barium monotelluride [R3m] by hybrid DFT (HSE06) → cell length a 4.869 angstrom, cell length c 25.57 angstrom, mass per unit volume 5.027 g/cm3, mean distance to the closest neighbouring atom 3.512 angstrom; vs experiment: BaTe (Fm-3m): density 5.13 g/cm³ (298 K)
NiCoHfSi3 [R3m], at 4 gigapascals by DFT (r2SCAN) → cell length a 3.835 angstrom, cell length c 19.94 angstrom, mass per unit volume 7.462 g/cm3, mean distance to the closest neighbouring atom 2.328 angstrom, min. Co–1NN distance 2.312 angstrom, maximum first-shell Co–neighbour separation r_max 2.531 angstrom
CsNa2RhCl6 [R-3], at 4 GPa by DFT (r2SCAN) → cell length a 6.313 angstrom, cell length c 21.76 angstrom, mass per unit volume 3.281 g/cm3, mean distance to the closest neighbouring atom 2.489 angstrom, min. Rh–1NN distance 2.341 angstrom, maximum first-shell Rh–neighbour separation r_max 2.341 angstrom
Ni4Sr3BaSi4 [I4mm], at 1 gigapascals by DFT (r2SCAN) → cell length a 5.663 angstrom, cell length c 17.66 angstrom, mass per unit volume 4.381 g/cm3, mean distance to the closest neighbouring atom 2.586 angstrom, min. Ba–1NN distance 3.320 angstrom, maximum first-shell Ba–neighbour separation r_max 4.010 angstrom